DFT results

| formula | symmetry | system | functional | remark | result |
|---|---|---|---|---|---|
| protolytic elimination of HBr from MoO2(OH)Br + H2O to form MoO2(OH)2 in the gas phase | - | - | ωB97M-V//ωB97X-D3(BJ) | - | Eckart tunneling factor at the highest transition state (100 °C) 1.4; Eckart tunneling factor at the highest transition state (200 °C) 1.3; Eckart tunneling factor at the highest transition state (300 °C) 1.2; Eckart tunneling factor at the highest transition state (400 °C) 1.1 |
| heavily titanium-doped 3C-SiC (F-43m, doping concentration 1.5×10²¹ cm⁻³, 3.12% Si-site substitution) | - | neutral dopants in a periodic supercell, undoped r2SCAN lattice parameters, without SOC | TASK on r²SCAN geometries | not checked against measurements | number of free carriers per dopant in the host's bands 0.00 |
| the reaction SiH4* → SiH3* + H* on Ir(211) precovered with 1.6 hfac per nm² | - | 1.82 nm² cell, hfac: hexafluoroacetylacetonate | harmonic transition-state theory on rev-vdW-DF2 | this method missed its lab check on clean surfaces' barriers; the saddle is mainly another motion than the bond's breaking; may be too fast, as any rise to the separated fragments isn't counted; a reactant or product has no intact minimum | log10 of the reaction probability per collision from the gas (300 °C, if the layer doesn't block it) -2.6 |
| O out-diffusion at the Ru(10-11) surface | - | 1.5 O nm⁻², initial state: lowest-energy site 2.15–4.3 Å deep, final state: lowest-energy site ≤ 2.15 Å deep | BEEF-vdW + harmonic transition-state theory on rescaled rev-vdW-DF2 geometries and vibrations | the same calculation in rev-vdW-DF2 missed its lab check | log10 of the rate constant in s⁻¹ (200 °C) 0.2; log10 of the rate constant in s⁻¹ (300 °C) 2.5; log10 of the rate constant in s⁻¹ (400 °C) 4.1 |
| bulk SnF4 crystal | I4/mmm | etch reaction SnF4(s) + 3 Htfac(g) → SnF(tfac)3(g) + 3 HF(g) (tfac = trifluoroacetylacetonate) | ωB97M-V//r²SCAN+rVV10 | only r2SCAN+rVV10 has a lab check's verdict | overall reaction energy per atom removed 1.40 eV |
| rock salt GaN with Be on 8.33% of the cation sites and Hf on 8.33% of the cation sites | - | stress-free, one quasi-random Ga40Be4Hf4N48 cell | r²SCAN+rVV10 | - | mean Bader charge of Ga 1.74 e; mean Bader charge of Hf 2.45 e; mean Bader charge of Be 1.73 e; mean Bader charge of N -1.80 e |
| amorphous 1:4:1 indium-gallium-zinc oxide | - | Ga atom (bonded to 4 O at 1.81 to 1.92 Å) (the higher in coupling of 2 such), defect-free quenched configuration #3 | HSE06 on r²SCAN geometries | such values missed their lab check; a learned potential made the glass | quadrupole coupling C_Q of ⁷¹Ga 26.3 MHz |
| Ni3Sn4 | C2/m, No. 12 | monocrystalline with (010) top facet, current flow along [001], zero surface specularity | r²SCAN + a Boltzmann size-effect model | not checked against measurements; its bulk resistivity comes from a calculation that missed its lab check | thin-film resistivity at 295 K (5 nm thick) 24.4 μΩ cm; thin-film resistivity at 295 K (10 nm thick) 19.9 μΩ cm; thin-film resistivity at 295 K (20 nm thick) 17.2 μΩ cm |